Simulation summary

Task: estimate the RPBE-D3//r²SCAN+rVV10 result for Al(NMe2)3 adsorbed on Si(100)-(2×1), with one H on each dimer atom (coverage 0.85 per nm², reacted: AlC6H19N3 (with H from the surface, on Si)) (remark: not checked against measurements; counts from the monomer, though the vapour can be largely dimers; other products may be lower).
Answer: adsorption energy with surface reaction, referenced to the gas-phase molecule (exothermic negative) -1.40 eV

Task: estimate the vdW-DF2 result for the CF2 adsorption complex on clean Mo(110) (coverage 0.89 per nm², reacted: split into CF (on Mo) and F (on Mo), 1 C-F bond opened) (remark: the same calculation in r2SCAN+rVV10 missed its lab check; other products may be lower).
Answer: adsorption energy with surface reaction, referenced to the gas-phase molecule (exothermic negative) -4.49 eV

Task: estimate the rev-vdW-DF2//r²SCAN+rVV10 result for CF2 on a GaN(0001) slab with NH2 on three out of four top Ga atoms and NH3 on the others (coverage 0.95 per nm², reacted: CHF2 (with H from the surface, on N)) (remark: not checked against measurements; the slab has an unscreened polarization field; other products may be lower).
Answer: adsorption energy with surface reaction, referenced to the gas-phase molecule (exothermic negative) -2.56 eV

Q: What does rev-vdW-DF2 give for SiHMe3 adsorbed on bare TiN(111), ending in Ti (coverage 1.08 per nm², reacted: split into SiC3H7 (on Ti) and 3 × H (on Ti), 1 Si-H and 2 C-H bonds opened) (remark: the same calculation in r2SCAN+rVV10 missed its lab check; other products may be lower)?
A: The adsorption energy with surface reaction, referenced to the gas-phase molecule (exothermic negative) is -5.02 eV.

Q: What does vdW-DF2 give for the SiH2Cl2 adsorption complex on clean Co(0001) (coverage 1.19 per nm², reacted: split into SiCl2 (on Co) and 2 × H (on Co), 2 Si-H bonds opened) (remark: the same calculation in r2SCAN+rVV10 missed its lab check)?
A: The adsorption energy with surface reaction, referenced to the gas-phase molecule (exothermic negative) is -1.03 eV.

Task: estimate the HSE06-D3//r²SCAN+rVV10 result for hexafluoroacetylacetone (enol) adsorbed on amorphous SiO2 with 4.1 Si-CH3 per nm² (coverage 0.69 per nm², reacted: C6H5O2F6 (with CH3 from the surface, on Si)) (remark: not checked against measurements; one small patch, and a learned potential made the glass; other products may be lower).
Answer: adsorption energy with surface reaction, referenced to the gas-phase molecule (exothermic negative) -1.51 eV

Task: estimate the r²SCAN+rVV10 result for trifluoroacetylacetone (enol) adsorbed on hydroxylated monoclinic HfO2(-111), with 2.3 terminal OH and 2.3 bridging OH per nm² (coverage 0.76 per nm², reacted: split into C5H4O2F3 (on Hf) and H (on O), 1 O-H bond opened) (remark: not checked against measurements; other products may be lower).
Answer: adsorption energy with surface reaction, referenced to the gas-phase molecule (exothermic negative) -2.17 eV

Q: What does rev-vdW-DF2//r²SCAN+rVV10 give for SiMe3(NHSiMe3) adsorbed on bare monoclinic ZrO2(-111) (coverage 0.75 per nm², reacted: split into SiC3H9 (on O) and SiC3H10N (on Zr), 1 Si-N bond opened) (remark: not checked against measurements; other products may be lower)?
A: The adsorption energy with surface reaction, referenced to the gas-phase molecule (exothermic negative) is -1.75 eV.